{"compound": "isolated In adatom at the A-type step (square microfacet) of Rh(111)", "method": "transition-state theory on r2SCAN+rVV10 with PBEsol's prefactor", "remark": "this method missed its lab check on barriers; the slab's magnetism may be an artefact; the prefactor is assumed, and may be tenfold off", "rate per path of descending the step by exchange (25 °C) [s⁻¹]": 0.024, "rate per path of descending the step by exchange (100 °C) [s⁻¹]": 14, "rate per path of descending the step by exchange (250 °C) [s⁻¹]": 19000, "rate per path of descending the step by exchange (400 °C) [s⁻¹]": 1e+06}